[PBEsol] wurtzite AlN (space group P6_3mc), 15 GPa: cell parameter a = 3.052 Å, lattice parameter c = 4.857 Å, crystal density = 3.474 g/cm3, ⟨d_NN⟩ = 1.851 Å, distance from nitrogen to the closest atom in its first coordination shell = 1.851 Å, longest N bond length in the first coordination shell = 1.864 Å [observed: AlN (P63mc) at ambient pressure: density = 3.3 g/cm³ (ceramic, 99% purity); AlN (wurtzite, P63mc) at ambient pressure: a = 3.11, c = 4.98 Å (298 K, ultrafine powder, X-ray diffraction)]
[PBEsol] WMo3 (space group P4/mmm): stiffness matrix element C33 = 508.4 GPa, stiffness matrix element C44 = 116.7 GPa, Hill-averaged Poisson ratio = 0.303, longitudinal sound velocity v_l (polycrystalline) = 6.084 km s⁻¹, shear sound speed (polycrystalline) = 3.236 km s⁻¹, θ_D from the mean sound velocity = 432.4 K
[PBEsol] beta1-Cu3Al (space group Fm-3m), +2.4% biaxial strain in the (001) plane: crystal density = 7.499 g/cm3, ⟨d_NN⟩ = 2.504 Å, distance from copper to the closest atom in its first coordination shell = 2.504 Å, longest Cu bond length in the first coordination shell = 2.504 Å, lattice strain Δd/d_0 of the (001) planes = -4.197 %
[PBEsol] GeSi3 (space group P3m1): θ_D from the mean sound velocity = 518.4 K